DFT results

## Co₇CrAs₁₆O₄₈ (space group #12)
r2SCAN+U results
maximum atomic magnetic moment μ_max: 3.22 μ_B
magnetization: 0.02 T
E(lowest non-FM order) − E(FM): -7 meV per magnetic atom

## HgSnF₆ (space group #148)
evGW0 from r2SCAN results
minimum direct band gap (evGW0): 6.64 eV

## Ca₃Y₂Ti₃O₁₂ (space group #230)
r2SCAN results
elastic shear modulus: 47 GPa
Young's modulus (Y): 124 GPa

## PdHfS₂ (space group #156)
HSE06 with spin-orbit coupling results
calculated energy band gap: 1.38 eV

## (001) BaPbSe₂ surface (space group #14)
r2SCAN results
surface formation energy: 0.27 J/m²

## RuOs₃ (space group #194)
revTPSS results
ΔHf: -0.01 eV per atom

## LiSr₂CuAs₂ (space group #187)
r2SCAN+rVV10 results
mass per unit volume: 4.85 g cm⁻³
energy above the convex hull of competing phases: 16 meV/atom
cohesive energy per atom: 3.69 eV per atom

## (213̄2) Ni₆BiSb₅ surface (space group #189), slab: large
RPBE results
RPBE ΔE_ads(*H): 0.04 eV
RPBE ΔE_ads(*S): -0.82 eV
ΔE_H* − ΔE_S* (RPBE): 0.86 eV

## chalcopyrite AgAlS₂ (space group #122)
r2SCAN+rVV10 results
net magnetic moment μ: 0.00 μ_B/atom

## GeMoO₄ (space group #109)
r2SCAN results
mass per unit volume: 6.18 g cm⁻³
energy above the convex hull of competing phases: 79 meV/atom
cohesive energy per atom: 5.34 eV per atom
N(EF): 0.12 per eV per atom

## CaPbS₂ (space group #123)
HSE06 results
calculated Eg^dir: 1.06 eV

## kutnahorite (CaMn(CO₃)₂)
r2SCAN+U results
mass per unit volume: 3.18 g cm⁻³
energy above the convex hull of competing phases: -1 meV/atom
expt.: density = 3.12 g/cm³ (kutnahorite, dolomite type, specific gravity)

## Mg₂Pd₆B (space group #164)
r2SCAN results
ΔHf: -0.54 eV per atom

## La₃Al₂CrO₉ (space group #5)
r2SCAN results
ΔHf: -3.47 eV per atom

## (110) La₂Ni₂Ga surface (space group #71), nonmagnetic calculation
r2SCAN results
surface formation energy: 0.91 J/m²

## Ba5Ru2O9Cl2 (space group P63/mmc)
HSE06 results
calculated Eg^dir: 2.82 eV